Simulation summary

Q: What does hybrid DFT (HSE06) give for Na$_3$In$_2$GaO$_6$ in #12?
A: The calculated band gap is 3.9 eV.

Q: What does DFT (r2SCAN) give for La$_3$MgCo$_8$ in #156?
A: The calculated band gap is 0.0 eV.

Q: What does r2SCAN+rVV10 give for C$_{16}$H$_{12}$Cl$_2$O$_3$ in #9?
A: The calculated band gap is 2.9 eV.

Task: estimate the hybrid DFT (HSE06) result for Li$_2$CrCl$_4$ in #12.
Answer: calculated band gap 3.3 eV